Calculated properties

Formula	System	Functional	Remark	Result
thermal ALD of TiAl on Al-terminated γ-TiAl(110) from Ti(N(CH3)2)3Cp, then Al(CH3)3, then H2	doses: 10 Pa for 2 s then 100 Pa for 10 s then 100 Pa for 10 s, with 5 s purges	a mean-field microkinetic model on r²SCAN+rVV10//rev-vdW-DF2 (worse than guessing on published processes)	this model missed its lab check; the model has no sink for the precursor's carbon, so any that stays limits growth; the slab's lower magnetic state isn't used; no growth of TiAl, with solid TiC favoured; that may be false, as this functional puts deposition too far uphill; not yet steady	net growth per cycle (GPC) of Al at 100 °C 0.00 atoms/nm²; net growth per cycle (GPC) of Ti at 100 °C 0.00 atoms/nm²; net growth per cycle (GPC) of Al at 200 °C 0.053 atoms/nm²; net growth per cycle (GPC) of Ti at 200 °C 0.00 atoms/nm²
thermal ALD of RuAl on Al-terminated RuAl(100) from RuCl4, then AlH(CH3)2	doses: 10 Pa for 2 s then 100 Pa for 10 s, with 5 s purges	a mean-field microkinetic model on optB88-vdW//rev-vdW-DF2 (worse than guessing on published processes)	this model missed its lab check; growth from the precursor alone may be false; growth, off the film's composition; the amount may depend on the film's assumed reach; the co-reactant alone keeps depositing its own metal	net growth per cycle (GPC) of Al at 300 °C 17 atoms/nm²; net growth per cycle (GPC) of Ru at 300 °C 6.0 atoms/nm²
thermal ALD of CuAl2 on Al-terminated θ-CuAl2(001) from [Cu(Me-amd)]2, then Al(CH3)3, then H2	doses: 10 Pa for 2 s then 100 Pa for 10 s then 100 Pa for 10 s, with 5 s purges, Me-amd: N,N'-dimethylacetamidinate	a mean-field microkinetic model on optB88-vdW//rev-vdW-DF2 (worse than guessing on published processes)	this model missed its lab check; growth from the precursor alone may be false; the precursor already loosens a ligand as it lands; the model has no sink for the precursor's carbon, so any that stays limits growth; saturation is unsure, as dense layers rebuild the surface; the cycles deposit an excess of the co-reactant's metal, with solid AlN favoured; the co-reactant alone keeps depositing its own metal	net growth per cycle (GPC) of Al at 400 °C 2.8 atoms/nm²; net growth per cycle (GPC) of Cu at 400 °C 0.14 atoms/nm²
thermal ALD sequence of TiCl4 followed by Al(CH3CH(CH2)CH3)3 for Al3Ti growth on (110)-oriented, Al-terminated Al3Ti	doses: 10 Pa for 2 s then 100 Pa for 10 s, with 5 s purges	a mean-field microkinetic model on optB88-vdW//rev-vdW-DF2 (worse than guessing on published processes)	this model missed its lab check; the cycles deposit an excess of the co-reactant's metal, off the film's composition; the amount may depend on the film's assumed reach; the co-reactant alone keeps depositing its own metal; the outcome rests on a by-product's vapour pressure, which is very unsure	net growth per cycle (GPC) of Al at 300 °C 23000 atoms/nm²; net growth per cycle (GPC) of Ti at 300 °C 8.6 atoms/nm²
three-step thermal ALD process for NiAl on the Al/Ni-terminated (110) surface of NiAl with Ni(Me-amd)2, AlCl3 and H2 dosed in that order	doses: 10 Pa for 2 s then 100 Pa for 10 s then 100 Pa for 10 s, with 5 s purges, Me-amd: N,N'-dimethylacetamidinate	a mean-field microkinetic model on rev-vdW-DF2 (worse than guessing on published processes)	this model missed its lab check; growth from the precursor alone may be false; the precursor already loosens a ligand as it lands; the model has no sink for the precursor's carbon, so any that stays limits growth; by-products leave only because the model's crowding weakens their binding; unlimited, CVD-like growth from an endless supply of gas, off the film's composition, with solid C favoured; not yet steady	net growth per cycle (GPC) of Al at 100 °C 0.00 atoms/nm²; net growth per cycle (GPC) of Ni at 100 °C 0.76 atoms/nm²
thermal ALD recipe for Al3Ta that doses TaI5, Al(N(CH3)2)3 and H2 in that order onto the Al-terminated Al3Ta(110) substrate	doses: 10 Pa for 2 s then 100 Pa for 10 s then 100 Pa for 10 s, with 5 s purges	a mean-field microkinetic model on optB88-vdW//rev-vdW-DF2 (worse than guessing on published processes)	this model missed its lab check; growth from the precursor alone may be false; some by-products' volatility is assumed; saturation is unsure, as dense layers rebuild the surface; no growth of Al3Ta, with solid TaC favoured; that may be false, as this functional puts deposition too far uphill; not yet steady; the outcome rests on a by-product's vapour pressure, which is very unsure	net growth per cycle (GPC) of Al at 200 °C 0.044 atoms/nm²; net growth per cycle (GPC) of Ta at 200 °C 0.090 atoms/nm²
thermal ALD of RhAl on the Al/Rh-terminated (110) surface of RhAl (first half-cycle RhCl3, second half-cycle AlH3(N(CH3)3))	doses: 10 Pa for 2 s then 100 Pa for 10 s, with 5 s purges	a mean-field microkinetic model on RPBE//rev-vdW-DF2 (worse than guessing on published processes)	this model missed its lab check; growth from the precursor alone may be false; saturation is unsure, as dense layers rebuild the surface; unlimited, CVD-like growth from an endless supply of gas, off the film's composition; the co-reactant alone keeps depositing its own metal	net growth per cycle (GPC) of Al at 300 °C 1.4e+06 atoms/nm²; net growth per cycle (GPC) of Rh at 300 °C 1300 atoms/nm²
thermal ALD of CoAl on Al/Co-terminated CoAl(110) from CoH(PF3)4, then Al(CH3)3	doses: 10 Pa for 2 s then 100 Pa for 10 s, with 5 s purges	a mean-field microkinetic model on r²SCAN+rVV10//rev-vdW-DF2 (worse than guessing on published processes)	this model missed its lab check; growth from the precursor alone may be false; the slab's lower magnetic state isn't used; no growth of CoAl, with solid AlF3 favoured; that may be false, as this functional puts deposition too far uphill	net growth per cycle (GPC) of Al at 200 °C 0.00 atoms/nm²; net growth per cycle (GPC) of Co at 200 °C 0.00 atoms/nm²
thermal atomic layer deposition of IrAl from Ir(CH2CHCH2)(CO)3, followed by Al(CH3)3 and then H2, on the mixed Al/Ir-terminated IrAl(110) surface	doses: 10 Pa for 2 s then 100 Pa for 10 s then 100 Pa for 10 s, with 5 s purges	a mean-field microkinetic model on optB88-vdW//rev-vdW-DF2 (worse than guessing on published processes)	this model missed its lab check; growth from the precursor alone may be false; the model has no sink for the precursor's carbon, so any that stays limits growth; self-limited growth, off the film's composition; the amount may depend on the film's assumed reach	net growth per cycle (GPC) of Al at 400 °C 32 atoms/nm²; net growth per cycle (GPC) of Ir at 400 °C 11 atoms/nm²
thermal ALD sequence of Sc[MeC(NMe)2]3 and then Al(C2H5)3 for Al3Sc growth on (111)-oriented, Al/Sc-terminated Al3Sc	doses: 10 Pa for 2 s then 100 Pa for 10 s, with 5 s purges, Me-amd: N,N'-dimethylacetamidinate	a mean-field microkinetic model on rev-vdW-DF2 (worse than guessing on published processes)	this model missed its lab check; the precursor already loosens a ligand as it lands; the model has no sink for the precursor's carbon, so any that stays limits growth; the cycles deposit an excess of the co-reactant's metal, with solid C favoured; the co-reactant alone keeps depositing its own metal	net growth per cycle (GPC) of Al at 400 °C 5.5 atoms/nm²; net growth per cycle (GPC) of Sc at 400 °C 0.00 atoms/nm²